SmYO$_2$Br$_2$ in P4mm / r²SCAN+rVV10 shifted to the HSE06 gap (remark: 4f levels left out) / direct absorption onset at α = 1 μm⁻¹: 6.10 eV / calculated absorption onset relative to the band gap: 0.54 eV / direct absorption onset at α = 10 μm⁻¹: 6.35 eV / direct optical absorption coefficient α at λ = 589 nm: 0.00 per μm / ideal solar cell efficiency η (thickness L = 0.5 μm, direct absorption): 0.0 %
scheelite-type ScVO4 in I41/a / r²SCAN shifted to the HSE06 gap / direct absorption onset at α = 1 μm⁻¹: 4.01 eV / calculated absorption onset relative to the band gap: 0.04 eV / direct absorption onset at α = 10 μm⁻¹: 4.43 eV / direct optical absorption coefficient α at λ = 589 nm: 0.00 per μm / ideal solar cell efficiency η (thickness L = 0.5 μm, direct absorption): 0.0 %
BaLa$_2$WO$_7$ in P2$_1$/c / r²SCAN shifted to the HSE06 gap / direct absorption onset at α = 1 μm⁻¹: 4.61 eV / calculated absorption onset relative to the band gap: 0.17 eV / direct absorption onset at α = 10 μm⁻¹: 4.87 eV / direct optical absorption coefficient α at λ = 589 nm: 0.00 per μm / ideal solar cell efficiency η (thickness L = 0.5 μm, direct absorption): 0.0 %
Ra$_2$H$_3$Cl in P-3m1 / r²SCAN shifted to the HSE06 gap / direct absorption onset at α = 1 μm⁻¹: 4.08 eV / calculated absorption onset relative to the band gap: 0.73 eV / direct absorption onset at α = 10 μm⁻¹: 4.41 eV / direct optical absorption coefficient α at λ = 589 nm: 0.00 per μm / ideal solar cell efficiency η (thickness L = 0.5 μm, direct absorption): 0.3 %
Ba2Ca(PO4)2 in C2/m / r²SCAN shifted to the HSE06 gap / direct absorption onset at α = 1 μm⁻¹: 6.14 eV / calculated absorption onset relative to the band gap: 0.59 eV / direct absorption onset at α = 10 μm⁻¹: 7.88 eV / direct optical absorption coefficient α at λ = 589 nm: 0.00 per μm / ideal solar cell efficiency η (thickness L = 0.5 μm, direct absorption): 0.0 %
ZnAsF$_5$ in C2/c / r²SCAN shifted to the HSE06 gap / direct absorption onset at α = 1 μm⁻¹: 6.56 eV / calculated absorption onset relative to the band gap: 0.03 eV / direct absorption onset at α = 10 μm⁻¹: 6.64 eV / direct optical absorption coefficient α at λ = 589 nm: 0.00 per μm / ideal solar cell efficiency η (thickness L = 0.5 μm, direct absorption): 0.0 %
Sr(PF6)2 in P-4m2 / r²SCAN+rVV10 shifted to the HSE06 gap / direct absorption onset at α = 1 μm⁻¹: 11.17 eV / calculated absorption onset relative to the band gap: 0.97 eV / direct absorption onset at α = 10 μm⁻¹: 11.50 eV / direct optical absorption coefficient α at λ = 589 nm: 0.00 per μm / ideal solar cell efficiency η (thickness L = 0.5 μm, direct absorption): 0.0 %
Rb$_2$K$_3$TcO$_6$ in C2/m / r²SCAN shifted to the HSE06 gap / direct absorption onset at α = 1 μm⁻¹: 3.11 eV / calculated absorption onset relative to the band gap: 0.27 eV / direct absorption onset at α = 10 μm⁻¹: 3.45 eV / direct optical absorption coefficient α at λ = 589 nm: 0.00 per μm / ideal solar cell efficiency η (thickness L = 0.5 μm, direct absorption): 3.4 %
KScCr$_2$O$_8$ in P-3m1 / r²SCAN shifted to the HSE06 gap / direct absorption onset at α = 1 μm⁻¹: 3.92 eV / calculated absorption onset relative to the band gap: 0.21 eV / direct absorption onset at α = 10 μm⁻¹: 3.98 eV / direct optical absorption coefficient α at λ = 589 nm: 0.00 per μm / ideal solar cell efficiency η (thickness L = 0.5 μm, direct absorption): 0.1 %
TlPF$_6$ in R-3m / r²SCAN shifted to the HSE06 gap + SOC / direct absorption onset at α = 1 μm⁻¹: 7.08 eV / calculated absorption onset relative to the band gap: 0.29 eV / direct absorption onset at α = 10 μm⁻¹: 7.12 eV / direct optical absorption coefficient α at λ = 589 nm: 0.00 per μm / ideal solar cell efficiency η (thickness L = 0.5 μm, direct absorption): 0.0 %
ZnNiGeO$_4$ in P4$_1$22 / r²SCAN+U shifted to the HSE06 gap / direct absorption onset at α = 1 μm⁻¹: 4.50 eV / calculated absorption onset relative to the band gap: 0.85 eV / direct absorption onset at α = 10 μm⁻¹: 5.09 eV / direct optical absorption coefficient α at λ = 589 nm: 0.00 per μm / ideal solar cell efficiency η (thickness L = 0.5 μm, direct absorption): 0.0 %
CaC$_2$S$_2$O$_6$F$_6$ in R-3 / r²SCAN+rVV10 shifted to the HSE06 gap / direct absorption onset at α = 1 μm⁻¹: 9.16 eV / calculated absorption onset relative to the band gap: 0.60 eV / direct absorption onset at α = 10 μm⁻¹: 9.33 eV / direct optical absorption coefficient α at λ = 589 nm: 0.00 per μm / ideal solar cell efficiency η (thickness L = 0.5 μm, direct absorption): 0.0 %